r2SCAN+U gives the sodium iron fluoride Na2FeF6 (I4/mmm, No. 139) a distance to the next valence band of its spin of 1.62 eV and a distance to the valence top of the other spin of 1.43 eV.
r2SCAN+rVV10 predicts that Tl3BiPu2S6 (C2/m) has a distance to the next valence band of its spin of 0.00 eV.
r2SCAN+U predicts that the gadolinium vanadium oxide GdV2O4 (C2, No. 5) has a distance to the next valence band of its spin of 0.00 eV.
r2SCAN+U+rVV10 gives C2H14F2Fe2N2O10S2 (P-1, No. 2) a distance to the next valence band of its spin of 1.33 eV and a distance to the valence top of the other spin of 0.03 eV.
r2SCAN+U predicts that the lanthanum cerium aluminum oxide LaCeAl2O6 (R32, No. 155) has a distance to the next valence band of its spin of 2.11 eV and a distance to the valence top of the other spin of 2.17 eV.
DFT (r2SCAN) predicts that Gd2O7Pd2 pyrochlore has a distance to the next valence band of its spin of 0.00 eV.
DFT (r2SCAN) predicts that Cu2GdO2ScSe2 (P4mm, No. 99) has a distance to the next valence band of its spin of 0.00 eV.
DFT (r2SCAN) gives the barium magnesium iridium oxide BaMgIrO6 (P312, No. 149) a distance to the next valence band of its spin of 0.73 eV.